galena (PbS) (Fm-3m), +3.6% biaxial strain in the (001) plane, other dimensions held | PET-MAD-S 1.6 (machine-learned potential) | strain energy per atom 28.90 meV atom⁻¹ | average in-plane stress (σxx + σyy)/2 (tensile > 0) 4.329 GPa
wurtzite GeC (P6_3mc), -1% biaxial strain in the (0001) plane | DFT (PBEsol) | strain energy per atom 4.385 meV atom⁻¹ | average in-plane stress (σxx + σyy)/2 (tensile > 0) -5.254 GPa
3C-SiC (F-43m), -0.8% uniaxial strain along [110] | Tersoff (force field) | strain energy per atom 0.931 meV atom⁻¹ | stress along the uniaxial loading direction (positive for tension) -3.598 GPa
NaCl-type SrSe, -3.6% biaxial strain in the (001) plane | PET-OMat-S (machine-learned potential) | strain energy per atom 29.42 meV atom⁻¹ | average in-plane stress (σxx + σyy)/2 (tensile > 0) -4.659 GPa
LiZnP (F-43m), -2.25% uniaxial strain along [111] | DFT (PBEsol) | strain energy per atom 3.682 meV atom⁻¹ | stress along the uniaxial loading direction (positive for tension) -3.292 GPa
MgZnO2 (R3m), +1.5% uniaxial strain along [11-20] | rigid-ion Morse (force field) | strain energy per atom 0.690 meV atom⁻¹ | stress along the uniaxial loading direction (positive for tension) 1.209 GPa
B3N2P (I-4m2), +2% biaxial strain in the (100) plane, other dimensions held | GFN1-xTB (tight binding) | strain energy per atom 13.53 meV atom⁻¹ | average in-plane stress (σxx + σyy)/2 (tensile > 0) 13.31 GPa
LiBC (P6_3/mmc), -0.5% uniaxial strain along [1-100] | CHGNet 0.3.0 (machine-learned potential) | strain energy per atom 0.240 meV atom⁻¹ | stress along the uniaxial loading direction (positive for tension) -1.923 GPa
marcasite-type FeSe2, -1.2% biaxial strain in the (100) plane | WC | strain energy per atom 4.550 meV atom⁻¹ | average in-plane stress (σxx + σyy)/2 (tensile > 0) -3.786 GPa
Sc2InN3 (I4/mmm), +1.5% biaxial strain in the (001) plane, other dimensions held | DFT (PBEsol) | strain energy per atom 7.153 meV atom⁻¹ | average in-plane stress (σxx + σyy)/2 (tensile > 0) 6.563 GPa
zinc-blende ZnTe, +2% uniaxial strain along [111] | bond-order (force field) | strain energy per atom 2.287 meV atom⁻¹ | stress along the uniaxial loading direction (positive for tension) 1.343 GPa
LiBO2 (I-42d), +1.5% biaxial strain in the (001) plane, other dimensions held | DFT (PBEsol) | strain energy per atom 3.478 meV atom⁻¹ | average in-plane stress (σxx + σyy)/2 (tensile > 0) 5.196 GPa
Bi2O2Se (I4/mmm), +2.25% biaxial strain in the (001) plane, other dimensions held | PET-OMAD-S (machine-learned potential) | strain energy per atom 14.52 meV atom⁻¹ | average in-plane stress (σxx + σyy)/2 (tensile > 0) 5.172 GPa
Al2PAs (P3m1), +3.6% biaxial strain in the (0001) plane, other dimensions held | DFT-LDA | strain energy per atom 32.06 meV atom⁻¹ | average in-plane stress (σxx + σyy)/2 (tensile > 0) 6.277 GPa
LiGa (Fd-3m), -2% biaxial strain in the (001) plane | MACE-MPA-0 (machine-learned potential) | strain energy per atom 1.167 meV atom⁻¹ | average in-plane stress (σxx + σyy)/2 (tensile > 0) -0.555 GPa
Ga2AlNAs2 (I-4m2), -1% biaxial strain in the (001) plane | DFT (PBEsol) | strain energy per atom 1.661 meV atom⁻¹ | average in-plane stress (σxx + σyy)/2 (tensile > 0) -1.445 GPa